First-principles data

Cd4Se3S (space group P-43m), temperature: 300 by PBEsol → lattice thermal conductivity κl parallel to c at T = 300 K from Boltzmann transport calculations with the PBEsol functional 6.90 W/m·K